Computed values

Q: What does HSE06 + spin-orbit coupling give for Sr₄Sn₄O₁₁ (space group P1)?
A: The S (undoped, τ ∝ 1/DOS, 900 K) is 321 μV K⁻¹.